Zr2V3Ni [P63/mmc] was studied in linear response in LDA, where its max. Stoner factor equals 0.73.